Formula  Symmetry  Method  Product of resistivity and electron mean free path along the least favourable axis [×10⁻¹⁶ Ω m²]
Y4SiTe3  Cmmm, #65  r2SCAN+rVV10  26.6
Y3GaC  Imma, #74  r2SCAN  190
Co2PdSn4  R-3m  r2SCAN  29.1
Mg3Ag2Al  P4/mmm, #123  r2SCAN  12.0